Simulation summary

According to r2SCAN+rVV10, the reaction [C6H6N]* + Hf(MeCp)2Me2 → Me* + [C6H6N]Hf(MeCp)2Me (Hf(MeCp)2Me2 = dimethylbis(methylcyclopentadienyl)hafnium) at a full inhibitor layer of aniline (bound by aniline → C6H6N* + ½ H2; 5.4 per nm²), less one molecule per cell, on bare Cu(111) surface (1.48 nm² cell) (remark: a surface atom is drawn up, over an unknown barrier; an inhibitor lifts off the surface, over an unknown barrier; an unconfirmed saddle) has a Bader charge of the reacting Cu atom at the transition state of 0.36 e, a Bader charge of the reacting N atom at the transition state of -1.23 e, a Bader charge of the reacting Hf atom at the transition state of 2.09 e and a Bader charge of the reacting C atom at the transition state of -0.29 e.